First-principles data

La<sub>2</sub>Rh<sub>2</sub>Au [Cmmm] / r2SCAN / bulk modulus B<sub>0</sub> 79 GPa
Cs2(SH)I [P21/m] / G0W0@r²SCAN / bandgap calculated with G0W0 5.97 eV
rhombohedral Ag3 Pr1 Te3 [No. 148] / DD-RSH-CAM (remark: 4f levels left out) / calculated energy gap 1.73 eV
AgAsS [Pnma] / the study of doping limits (r²SCAN+rVV10, against HSE06's band edges) / n-type doping limit below the conduction band minimum 0.14 eV / p-type doping limit above the VBM -0.87 eV